Computed values

perfect crystal of bcc Mo, pulled normal to (310) at 0 K with the lateral lattice held and no shear, in its smallest cell, which allows no slip; RPBE (remark: not checked against measurements); ideal tensile strength (the highest normal stress) 37.4 GPa
GaAs (F-43m), ordered alloy with Si on 1 of 8 As sites, neutral Ga8As7Si cell of symmetry F-43m, in tension along [111], other stresses relaxed; HSE06 on r²SCAN geometries (remark: not checked against measurements; a rough estimate, from a coarse k-mesh; earlier instabilities weren't tested); ideal tensile strength (estimated at r2SCAN's peak strain) 13.7 GPa
WSi2 (I4/mmm, No. 139), C11b phase, tensile loading in the [001] direction at a fixed hydrostatic pressure of −2 GPa, remaining stresses relaxed, stress and strain measured from the hydrostatically loaded crystal; DFT (PBEsol) (remark: not checked against measurements; in r2SCAN an instability sets in before the peak); ideal tensile strength (first peak of the true stress) 35.4 GPa; engineering tensile strain at the peak stress 17.5 %
C (Fd-3m, No. 227), constant hydrostatic P = −2 GPa, tension ∥ [111], other σij relaxed, σ and ε referenced to the state under P alone; HSE06 on r²SCAN geometries (remark: not checked against measurements); ideal tensile strength (estimated at r2SCAN's peak strain) 95.4 GPa
AlN (P63mc, No. 186), ordered alloy with C substituting for 1 of 8 Al atoms, wurtzite phase, neutral Al7CN8 cell with P3m1 symmetry, under uniaxial tensile stress in the [0001] direction; r2SCAN meta-GGA (remark: not checked against measurements; run without spin, though a magnetic state lies lower at the highest stress; earlier instabilities weren't tested; the crystal gives way abruptly); ideal tensile strength (first peak of the true stress) 25.0 GPa; engineering tensile strain at the peak stress 8.4 %
SiC (F-43m), in tension along [100], other stresses relaxed; DFT (PBEsol) (remark: the same calculation in r2SCAN missed its lab check); ideal tensile strength (first peak of the true stress) 92.2 GPa
Al (Fm-3m, No. 225), stretched along [111] with all other stress components relaxed to a constant 8 GPa hydrostatic pressure, stress and strain in excess of their hydrostatic values; DFT (PBEsol) (remark: not checked against measurements; in r2SCAN an instability sets in before the peak); ideal tensile strength (first peak of the true stress) 19.7 GPa; engineering tensile strain at the peak stress 37.5 %
TaN (Fm-3m, No. 225), under [111] uniaxial tensile stress; RPBE (remark: the same calculation in r2SCAN missed its lab check; in r2SCAN the structure is unstable, or nearly so, even before it's strained; another distortion may set in much earlier; earlier instabilities weren't tested); ideal tensile strength (first peak of the true stress) 91.7 GPa
Si (Fd-3m), ordered alloy with Be on 1 of 16 Si sites, neutral Si15Be cell of symmetry F-43m, in tension along [111], other stresses relaxed; r2SCAN meta-GGA (remark: not checked against measurements; earlier instabilities weren't tested); ideal tensile strength (first peak of the true stress) 21.9 GPa; engineering tensile strain at the peak stress 20 %; change in the ideal tensile strength from the pure host's 2.3 %
Rh (Fm-3m, No. 225), under [210] uniaxial tensile stress; RPBE (remark: the same calculation in r2SCAN missed its lab check); ideal tensile strength (first peak of the true stress) 19.4 GPa
Ge (Fd-3m, No. 227), ordered alloy with Si substituting for 1 of 8 Ge atoms, neutral Ge7Si supercell, space group P-43m, uniaxial tension along [111], all other stress components relaxed; HSE06 on r²SCAN geometries (remark: not checked against measurements; a rough estimate, from a coarse k-mesh; earlier instabilities weren't tested); ideal tensile strength (estimated at r2SCAN's peak strain) 16.5 GPa
Cu (Fm-3m, No. 225), under [100] uniaxial tensile stress; r2SCAN meta-GGA (remark: this method missed its lab check; in r2SCAN an instability sets in before the peak); ideal tensile strength (first peak of the true stress) 27.9 GPa; ratio of the ideal strength to the Young's modulus 0.338
ScAl3 (Pm-3m, No. 221), L12, pulled along [111], free to relax laterally and in shear; DFT (PBEsol) (remark: the same calculation in r2SCAN missed its lab check); ideal tensile strength (first peak of the true stress) 16.2 GPa
TiBaO3 (P4mm, No. 99), tetragonal perovskite structure, in tension along [001], other stresses relaxed; r2SCAN meta-GGA (remark: this method missed its lab check; in r2SCAN the structure is unstable, or nearly so, even before it's strained; another distortion may set in much earlier; the structure may change to another form before the highest stress; the functionals may not fail in the same way; earlier instabilities weren't tested); ideal tensile strength (first peak of the true stress) 19.2 GPa
Si3N4 (P63/m, No. 176), β-Si3N4 type, [2-1-10] tension, other stress components relaxed; RPBE (remark: the same calculation in r2SCAN missed its lab check); ideal tensile strength (first peak of the true stress) 51.9 GPa
InP (F-43m, No. 216), constant hydrostatic P = −2 GPa, tension ∥ [111], other σij relaxed, σ and ε referenced to the state under P alone; DFT (PBEsol) (remark: not checked against measurements); ideal tensile strength (first peak of the true stress) 10.1 GPa; engineering tensile strain at the peak stress 15 %
W (Im-3m, No. 229), under [110] uniaxial tensile stress; r2SCAN meta-GGA (remark: this method missed its lab check; in r2SCAN an instability sets in before the peak); ideal tensile strength (first peak of the true stress) 54.3 GPa; ratio of the ideal strength to the Young's modulus 0.130
CaF2 (Fm-3m, No. 225), fluorite structure, uniaxial tension along [111], all other stress components relaxed; HSE06 on r²SCAN geometries (remark: the same calculation in r2SCAN missed its lab check; in r2SCAN an instability sets in before the peak); ideal tensile strength (estimated at r2SCAN's peak strain) 5.56 GPa
AlCo (Pm-3m, No. 221), under [111] uniaxial tensile stress; RPBE (remark: the same calculation in r2SCAN missed its lab check); ideal tensile strength (first peak of the true stress) 25.9 GPa
MoSi2 (I4/mmm, No. 139), C11b phase, tensile loading in the [001] direction with the other stresses relaxed, hydrostatic pressure fixed at 8 GPa, stress and strain measured from the hydrostatically loaded state; r2SCAN meta-GGA (remark: not checked against measurements; in r2SCAN an instability sets in before the peak); ideal tensile strength (first peak of the true stress) 45.2 GPa; engineering tensile strain at the peak stress 20 %
TaLiO3 (R3c, No. 161), LiNbO3-type crystal, [10-10] tensile test, cell otherwise free to relax; RPBE (remark: the same calculation in r2SCAN missed its lab check); ideal tensile strength (first peak of the true stress) 6.98 GPa
Ir (Fm-3m, No. 225), constant hydrostatic P = −2 GPa, tension ∥ [100], other σij relaxed, σ and ε referenced to the state under P alone; r2SCAN meta-GGA (remark: not checked against measurements; in r2SCAN an instability sets in before the peak); ideal tensile strength (first peak of the true stress) 50.1 GPa; engineering tensile strain at the peak stress 22.5 %
Al2Au (Fm-3m, No. 225), fluorite structure, uniaxial tension along [100], all other stress components relaxed; r2SCAN meta-GGA (remark: this method missed its lab check; in r2SCAN an instability sets in before the peak); ideal tensile strength (first peak of the true stress) 21.1 GPa; ratio of the ideal strength to the Young's modulus 0.268
NbAl3 (I4/mmm), D022 structure, in tension along [110], other stresses relaxed; r2SCAN meta-GGA (remark: this method missed its lab check); ideal tensile strength (first peak of the true stress) 27.1 GPa; ratio of the ideal strength to the Young's modulus 0.084